At the r2SCAN level, Ga2O7V2 (010) in C2/m (slab thickness = 12.8 Å) shows a net spin moment of 0.2 Bohr magnetons per atom.
According to optB88-vdW, Co3Ge3Ti2W in Amm2 has a net spin moment of 0.1 Bohr magnetons per atom.
At the LDA level, Mn2VZn (110) in P4/mmm (slab thickness = 6.2 Å) (remark: doubtful) shows a net spin moment of 0.9 Bohr magnetons per atom.
At the WC level, Cr2KLi2NaSe8Ti2 in C2/m shows a net spin moment of 0.5 Bohr magnetons per atom.
According to PBEsol, CoIr2Ru (010) in Cm (slab thickness = 6.7 Å) (remark: doubtful) has a net spin moment of 0.5 Bohr magnetons per atom.
According to HSE06, the (001) surface of FePt2Ni6 in C2/m (14.4 Å film) has a net spin moment of 1.0 Bohr magnetons per atom.
At the PBEsol level, Co3Ni2Ru2 (010) in Cm (slab thickness = 8.9 Å) (remark: doubtful) shows a net spin moment of 0.7 Bohr magnetons per atom.
According to r²SCAN+D3(BJ)-ATM, Br2Cl4Rb2V in I4/mmm has a net spin moment of 0.1 Bohr magnetons per atom.
According to r2SCAN, a two-dimensional (2D) nanosheet of Pt2SSe5V in Cm (1L nanosheet) has a net spin moment of 0.1 Bohr magnetons per atom.
According to r²SCAN+rVV10, O8SrV3 in C2/m has a net spin moment of 0.1 Bohr magnetons per atom.
At the PBEsol level, Co5Ir4 (100) in I4/mmm (slab thickness = 7.7 Å) shows a net spin moment of 0.9 Bohr magnetons per atom.
According to TASK, Co3Ti (100) in I4/mmm (slab thickness = 5.3 Å) (remark: doubtful) has a net spin moment of 0.9 Bohr magnetons per atom.
According to r²SCAN+rVV10, double perovskite MnNiO6Sc2 (remark: not the ground state) has a net spin moment of 0.5 Bohr magnetons per atom.
According to LDA, a two-dimensional (2D) nanosheet of Hf3S4Se4V in Pm (1L nanosheet) has a net spin moment of 0.1 Bohr magnetons per atom.
At the PBEsol level, F6Ni2Sr in C2/m shows a net spin moment of 0.4 Bohr magnetons per atom.
According to PBEsol, GeMnPt (11-20) in P-6m2 (slab thickness = 4.2 Å) has a net spin moment of 1.3 Bohr magnetons per atom.
At the HSE06 level, Co3Ir3TaW in Amm2 shows a net spin moment of 0.4 Bohr magnetons per atom.
At the PBEsol level, the (110) surface of ErAu2In in Fm-3m (4.9 Å film) shows a net spin moment of 0.6 Bohr magnetons per atom.
At the PBEsol level, a (001) film of Ce2S3 (about 8 Å thick, with Se for the outermost S) shows a net spin moment of 0.4 Bohr magnetons per atom.
At the r2SCAN level, CrMnSiV (110) in F-43m (slab thickness = 4.0 Å) (remark: doubtful) shows a net spin moment of 0.9 Bohr magnetons per atom.
At the PBEsol level, a thin film exposing the (010) face of Co2IrW (approximately 9 Å in thickness, {10-10}-oriented in the parent hexagonal frame, rhodium in place of the outermost iridium) (remark: doubtful) shows a net spin moment of 0.3 Bohr magnetons per atom.
At the HSE12s level, the (110) surface of CoNi2Cu in P4/mmm (7.0 Å film) (remark: doubtful: the cells may be in different spin or electronic states, so their differences needn't come from the stated change) shows a net spin moment of 1.0 Bohr magnetons per atom.
At the HSE06 level, MnS2Se2Y2 in Imma shows a net spin moment of 0.7 Bohr magnetons per atom.
At the HLE17 level, MnPdTe4 (010) in C2/m (slab thickness = 8.0 Å) shows a net spin moment of 0.6 Bohr magnetons per atom.